Calculated properties

Calculations on an O atom (bonded to 1 In, 1 Ga and 2 Zn; 2.68 Å from the defect) at interstitial H (charge -1; as H on metal; nearest metals Ga at 1.7 Å, Zn at 1.7 Å, Zn at 2.8 Å, Ga at 3.1 Å and Zn at 3.2 Å) in amorphous form of InGaZnO4 with LAK on r2SCAN geometries (remark: such values missed their lab check; a learned potential made the glass; usually not the lowest form at this charge) yield a quadrupole coupling C_Q of ¹⁷O of -1.86 MHz.